First-principles data

When the removal of one hydrogen atom from an isolated TiHF3 molecule to leave TiF3 is calculated with CCSD(T)//ωB97X-D3(BJ) (remark: not checked against measurements), the bond strength (BDE, 0 K) is 2.41 eV. When adsorbed OH on the Al-terminated (001) surface of θ-CuAl2 (slab cell with a surface area of 1.46 nm²) is calculated with rev-vdW-DF2 (remark: the surface itself rearranges; at best metastable in rev-vdW-DF2; may be far too high, as forms that rebuild the surface were set aside), the surface work function at 16.4 adsorbates/nm² is 3.14 eV and the q_Bader per adsorbate (average, 16.4 nm⁻²) is -0.88 e. We ran r²SCAN+rVV10//rev-vdW-DF2 on CH3CH(CH3)CH3_ads on ruthenium (0001) (remark: the same calculation in rev-vdW-DF2 missed its lab check on binding energies) and found that its free energy of adsorption with harmonic vibrational contributions at 200 °C and 10 Pa is 0.40 eV, its free energy of adsorption with harmonic vibrational contributions at 300 °C and 10 Pa is 0.63 eV and its free energy of adsorption with harmonic vibrational contributions at 400 °C and 10 Pa is 0.84 eV. When the etch step (*N)3SiF + HF(g) + H2O(g) → (*N)2SiF2 + *NH + H2O(g) (HF breaking the Si-N back bond, with H2O as the proton's relay) on amorphous Si3N4 substrate covered with NH2 at 4.3 per nm² and NH at 4.3 per nm² (1.16 nm² slab cell, reaction at the Si with starting bonds of 1.61 Å to F and 1.74, 1.74 and 1.75 Å to N, of which the 1.74 Å one is cleaved) is calculated with HSE06-D3(BJ)//r²SCAN+rVV10 with a CCSD(T) cluster correction (remark: r2SCAN+rVV10 missed its lab check on barriers; a lower path may exist; its edge-sharing tetrahedra may be unusually reactive; one patch of a glass that a learned potential made; one site of one small amorphous model; the surface is metastable, as it has a lower form), the activation energy from the adsorbed state is 2.08 eV, the transition-state energy relative to the separated reactants is 0.95 eV and the activation energy of the reverse reaction starting from the adsorbed products is 2.69 eV. We ran PBE0-D3(BJ)//ωB97X-D3(BJ) on the appearance of I⁺ from gaseous FeI2 under electron impact (co-products: FeI + 2 e⁻) (remark: not checked against measurements; includes a large, rough spin-orbit shift; a ground state's spin is unsure) and found that its 0 K thermochemical threshold energy is 13.75 eV. We ran PBE0-D3(BJ)//ωB97X-D3(BJ) on e + ReO3F → O + ReO2F+ + 2e (dissociative ionization, gas phase) (remark: not checked against measurements) and found that its 0 K thermochemical threshold energy is 16.02 eV. When the reaction SiMe2(NMe2)2 → SiMe2(NMe2)* + NMe2* (SiMe2(NMe2)2 = bis(dimethylamino)dimethylsilane) on amorphous TiO2 surface with an OH density of 4.1 nm⁻² (in-plane cell area 1.46 nm²) is calculated with rev-vdW-DF2//r²SCAN+rVV10 (remark: r2SCAN+rVV10 missed its lab check on barriers; a lower path may exist; one patch of a glass that a learned potential made), the activation barrier from the adsorbed state is 1.03 eV and the transition-state energy relative to the separated reactants is -0.12 eV. When a shorted capacitor of monoclinic (P21/c) ZrO2 (001) between Ti-ended TiN(111) electrodes (8 cation planes thick, clamped to the polar phase's lattice, twofold axis a along the polar phase's long axis, rock-salt TiN strained to fit the film, abrupt single-domain model, at the wider of its two interfaces) is calculated with r²SCAN+rVV10 (remark: not checked against measurements; the film reconstructed here), the N_contacts/A for O(film)–Ti(electrode) is 22.5 per nm², the closest O(film)···Ti(electrode) contact is 2.02 Å, the average O(film)–Ti(electrode) contact distance is 2.16 Å, the N_contacts/A for Zr(film)–Ti(electrode) is 23.8 per nm², the closest Zr(film)···Ti(electrode) contact is 2.86 Å and the average Zr(film)–Ti(electrode) contact distance is 3.28 Å. When the reaction Cl* + H* → HCl(g) (recombinative desorption) at neighbouring atoms of two dimers in one row (Si-Cl and Si-H) on P-substituted, otherwise H-terminated Si(001)-2×1 (a single P, paired with the first atom in its dimer) (P left uncapped by H, simulation cell 2.36 nm² in area) is calculated with r²SCAN+rVV10, the zero-point energy correction to the reaction energy to the separated products is -0.08 eV. We ran LAK ΔSCF on r²SCAN geometries on a hydroxyl's O at an O vacancy holding two H (charge +2) in low-density amorphous InGaZnO4 (5.24 g/cm³) (remark: a learned potential made the glass; without the cell's charged background, about 0.2 eV higher per unit of positive charge; some sites include a lasting rearrangement of the glass) and found that its O 1s ⟨ΔE_b⟩ over 8 sites (zero at the mean O binding energy of the film without defects) is 1.67 eV, its O 1s core-level shift (CLS) from the mean O 1s BE of the defect-free film, minimum across 8 sites is 1.01 eV and its O 1s BE shift vs. the defect-free film's O mean (highest of 8 sites) is 2.45 eV. We ran r2SCAN on the Ru-rich antiphase boundary formed on (1 0 0) between domains of CsCl-type RuAl displaced by 1/2[1 -1 1] and found that its largest Voronoi-vertex distance to the nearest nucleus is 1.71 Å. When an In atom (bonded to 5 O; 3.02 Å from the defect) at interstitial H (charge +1; as a hydroxyl; nearest metals Ga at 2.5 Å, Zn at 2.6 Å, In at 2.7 Å, Zn at 2.8 Å and In at 3.0 Å) in amorphous In-Ga-Zn oxide (In:Ga:Zn = 2:1:1) is calculated with HSE06 on r²SCAN geometries (remark: such values missed their lab check, which had only other elements; a learned potential made the glass; includes a lasting rearrangement of the glass), the ¹¹⁵In quadrupolar coupling constant C_Q is 209 MHz. We ran r2SCAN on an O atom (bonded to 3 Ga; 2.57 Å from the defect) at an O vacancy holding one H (charge +1; as H on metal; the missing O was bonded to 3 Ga; nearest metals Ga at 1.8 Å, Ga at 1.9 Å, Ga at 2.4 Å, Ga at 3.3 Å and Ga at 3.6 Å) in amorphous form of Ga2O3 (remark: not checked against measurements; a learned potential made the glass; without the cell's charged background, about 0.2 eV higher per unit of positive charge; with the core hole its sign may differ) and found that its O 1s XPS binding energy shift (initial-state approximation) referenced to the mean of all O sites in the defect-free film is 0.38 eV and its defect-induced initial-state shift in the O 1s binding energy of the same atom is 0.12 eV. When an Ru atom inserted into amorphous Zn2SiO4 (averaged over cells with only the lowest-energy site of each counted) is calculated with HSE06 on r²SCAN geometries (remark: not checked against measurements; a learned potential made the glass), the (4+/3+) transition level above the valence band is 1.11 eV, the (3+/2+) triple donor level above the valence band is 2.19 eV, the (2+/+) double donor level above the valence band is 2.42 eV and the (+/0) donor level above the valence band is 3.19 eV. We ran r²SCAN ΔSCF on r²SCAN+rVV10 geometries on a surface Ti atom (bonded to 8 Si, and to C of the adsorbate; level with the adsorbate-free surface's top heavy atom) beside reacted octafluorocyclobutane (split into F (on Ti), C4F5 (on Ti) and 2 × F (on Si and Ti)) on clean C54-TiSi2(001) (adsorption density 0.64 nm⁻²) (remark: its lab check passed, but had no case like this; the thin slab distorts; the surface is metastable, as it has a lower form; its calibration, in a metal, may not carry over; other products may be lower) and found that its Ti 2p3/2 core-level binding energy (CLBE, Fermi-level reference, aligned to one measured peak) is 453.92 eV. When gas-phase CH3CH2I activation by Ru(CO)3 through oxidative addition to yield Ru(C2H5)I(CO)3 is calculated with PBE0-D3(BJ)//ωB97X-D3(BJ) (remark: the same calculation in ωB97M-V missed its lab check on activation energies; a lower saddle may exist; part of the path wasn't followed, so the barrier may be higher; backside and radical paths weren't searched), the ΔH‡(298 K) from separated reactants on the singlet surface is -72.7 kJ/mol. We ran PBEsol on Ca and Ti co-doped wurtzite AlN (8.33% and 8.33% of cation sites, respectively) (single-domain (0001) epitaxial film, -3% biaxial strain, alloy modeled by one Al40Ca4Ti4N48 SQS) (remark: the same calculation in r2SCAN+rVV10 missed its lab check) and found that its substrate-clamped piezoelectric constant d33,f in the out-of-plane direction is 3.24 pm/V. We ran HSE06 on interstitial hydrogen near the interface of a pseudomorphic Si0.75Ge0.25 layer on Si(001) (4.1 Å from interface 1 on the Si0.75Ge0.25 side, q = +1: bonded to 1 Ge and 1 Si, q = -1: bonded to 1 Si) (remark: one site in one model) and found that its total spin moment in charge state -1 is 0.00 μB, its length of the shortest bond formed by the H atom, with Si, charge state -1 is 1.638 Å and its IAO partial charge on H (charge state -1) is -0.22 e. We ran r²SCAN+rVV10 on a surface O atom (bonded to Si, and to Zr of the adsorbate; accepting an H bond from O; 0.2 Å below the adsorbate-free surface's top heavy atom) beside reacted ZrCp(NMe2)3 (turned into C11H24N3Zr (with H from the slab, on O)) on OH-terminated amorphous SiO2 (4.1 OH nm⁻²) (adsorption density 0.69 nm⁻²) (remark: one small patch, and a learned potential made the glass; the surface is metastable, as it has a lower form; other products may be lower) and found that its d_O-Si is 1.60 Å, its interatomic distance of the O-Zr bond (substrate to adsorbate) is 2.15 Å and its accepted H-bond length (H···acceptor, O donor) is 1.76 Å. We ran transition-state theory on rev-vdW-DF2//r²SCAN+rVV10 on the reaction Mo(CO)6 → Mo(CO)5* + CO* at a full inhibitor layer of trimethylamine (bound by NMe3 → C3H8N* + ½ H2; 3.4 per nm²), less one molecule per cell, on W(110) (clean surface) (in-plane cell area 1.48 nm², pressure of the gas 10 Pa) (remark: not checked against measurements; an upper limit; the inhibitors move aside, over an unknown barrier; with estimated vibrations) and found that its log10 of the reactive sticking probability at 250 °C is 0.0. When a surface Al atom (bonded to F and 4 O, and to Cl of the adsorbate; 1.8 Å below the adsorbate-free surface's top heavy atom) beside intact adsorbed SiMe3Cl on amorphous Al2O3 with a surface fluorine density of 7.2 nm⁻² (adsorption density 0.90 nm⁻²) is calculated with r²SCAN+rVV10 (remark: one small patch, and a learned potential made the glass; the surface is metastable, as it has a lower form), the d_Al-F is 1.81 Å, the distance from Al to its nearest bonded O neighbour is 1.82 Å, the longest Al–O bond length is 2.05 Å and the interatomic distance of the Al-Cl bond (substrate to adsorbate) is 2.46 Å. When the reaction [C4H9S]* + Hf(NMe2)4 → NMe2* + [C4H9S]Hf(NMe2)3 (Hf(NMe2)4 = tetrakis(dimethylamido)hafnium) at a full inhibitor layer of butanethiol (bound by BuSH + OH* → C4H9S* + H2O; 4.1 per nm²), less one molecule per cell, on a-MoO3 with 4.1 OH/nm² (Mo native oxide model) (in-plane cell area 1.46 nm²) is calculated with rev-vdW-DF2//r²SCAN+rVV10 (remark: not checked against measurements; one patch of a glass that a learned potential made), the energy of the separated products relative to the separated reactants is 0.81 eV. When an F atom (bonded to N; one of 2 alike) of intact adsorbed NF2 on bare Cu(111) slab (adsorption density 1.14 nm⁻²) is calculated with r²SCAN ΔSCF on r²SCAN+rVV10 geometries (remark: not checked against measurements), the F 1s core-electron binding energy shift (ΔCEBE) relative to F bound to H in an isolated HF molecule once the adsorbate-free substrate's work function is added is -5.02 eV, the ΔBE_initial(F 1s) vs. F bonded to H in HF(g), with Φ of the adsorbate-free surface added is 1.00 eV and the core-hole screening part of the F 1s CLS relative to F bonded to H in an isolated HF molecule, with the pre-adsorption surface work function added to the binding energy is -6.02 eV. We ran ωB97M-V/SMD//B3LYP-D4 on H3PO4-promoted Si–N hydrolysis of SiH(NH2)2-NHSiH3 (H-rich nitride/polysilazane cluster model) in water (3 extra explicit H2O, [etchant] = 1 M, associative pathway) (remark: this method missed its lab check) and found that its Gibbs energy ΔG at 25 °C of the third intermediate (an adduct) referenced to infinitely separated reactants is -35.2 kJ/mol, its Gibbs free energy of the fourth intermediate (adduct) relative to the separated reactants at 25 °C is -49.2 kJ/mol, its Gibbs free energy of the fifth transition state (Si–O bond cleavage) relative to the separated reactants at 25 °C is -31.0 kJ/mol, its relative free energy ΔG of the adduct IM5 at 25 °C (separated reactants taken as zero) is -59.8 kJ/mol, its Gibbs free energy of intermediate 6 (adduct) relative to the separated reactants at 25 °C is -15.4 kJ/mol and its Gibbs free energy of intermediate 7 (adduct) relative to the separated reactants at 25 °C is -41.3 kJ/mol. When an O atom (bonded to 3 In and 1 Zn; 3.41 Å from the defect) at interstitial H (charge -1; as H on metal; nearest metals Zn at 1.6 Å, Zn at 1.9 Å, In at 2.9 Å, Zn at 3.0 Å and Zn at 3.0 Å) in amorphous ternary oxide containing indium and zinc in a mole ratio of 1 to 3 is calculated with HSE06 on r²SCAN geometries (remark: such values missed their lab check; a learned potential made the glass; usually not the lowest form at this charge), the NQCC C_Q for ¹⁷O is 4.46 MHz. We ran ωB97M-V//ωB97X-D3(BJ) on the gas-phase dissociative ionization e⁻ + YCl2(NEtMe) → YCl(NEtMe)⁺ (rearranged) + Cl + 2 e⁻ (remark: not checked against measurements) and found that its 0 K thermochemical threshold energy is 10.95 eV. We ran HSE06 ΔSCF on a Hf atom (bonded to 5 O at 2.01 to 2.26 Å; 2.0 Å from the defect's centre; 2.1 Å into the amorphous HfO2 from the interface) at an O vacancy (charge +1; spin moment 1 μB; 3.1 Å into the amorphous HfO2 from the interface) in a stack of a-HfO2 on a-Al2O3 (remark: atoms' shifts narrowly missed their lab check; one small model of the interface; the mean of any spin-split line; the frozen core made Hf's shifts 21% too large in test molecules) and found that its ΔBE(Hf 4f) vs. the interior mean of defect-free amorphous HfO2 is 0.12 eV. We ran r²SCAN+rVV10 on the reaction MoCl5 → MoCl4* + Cl* at a full inhibitor layer of butylamine (bound by BuNH2 → C4H10N* + ½ H2; 5.9 per nm²), less one molecule per cell, on Mo(110) (clean surface) (in-plane cell area 1.54 nm²) (remark: not checked against measurements; the top may be a constrained point on the way into the layer) and found that its transition-state energy relative to the separated reactants is -1.49 eV. We ran B3LYP-D4/C-PCM with no outer waters on [RuF(OH)5]²⁻(aq) (octahedral, S = 1) (remark: a species may have a lower form) and found that its bond distance d(O–H) for the H with the most positive atomic charge is 0.970 Å, its ZPE correction is 176.4 kJ/mol and its co-ordination number of the ruthenium centre is 6. When the gas-phase ion-pair formation e⁻ + InBr3(C2H4) → InBr3⁻ + C2H4⁺ + e⁻ is calculated with B2GP-PLYP-D3(BJ)//ωB97X-D3(BJ) (remark: not checked against measurements), the 0 K thermochemical threshold energy is 8.40 eV. We ran transition-state theory on r²SCAN+rVV10 (no better than guessing on published processes) on the initial uptake of bis(ethylcyclopentadienyl)ruthenium after the inhibitor acetic acid (100 Pa; a layer with a one-molecule gap in each cell wherever it stays) on unterminated Ru(0001) vs. β-Si3N4(0001) functionalized with OH at 6.0/nm² and NH at 6.0/nm² (precursor supplied at 10 Pa) (remark: this method missed its lab check on sticking probabilities; first steps on ideal surfaces, not a film's selectivity; the slab has a lower form; this approach missed its lab check on selectivity; uptake on Ru(0001) is rough) and found that its log₁₀ of the uptake-rate ratio of Ru(0001) to hydroxylated Si3N4 at 150 °C is 15.0, its log₁₀ of the uptake-rate ratio of Ru(0001) to hydroxylated Si3N4 at 250 °C is 10.8 and its log₁₀ of the uptake-rate ratio of Ru(0001) to hydroxylated Si3N4 at 350 °C is 8.1. When initially bare (110)-oriented InP after a surface uptake of 2.0 × 10¹⁴ HF/cm² (1.47 nm² slab cell) is calculated with r²SCAN+rVV10 (remark: a rebuilt layer, which a real surface needn't reach), the average Bader charge, before surface modification, on surface In atoms that receive 1 added F is 0.89 e, the q_In from Bader analysis, averaged over surface In with 1 bonded added F, after modification is 1.15 e, the mean d(In–P) of intact back bonds, pre-modification, surface In receiving 1 added F is 2.525 Å and the mean In–P back-bond length after modification, intact back bonds of surface In bonded to 1 added F is 2.556 Å.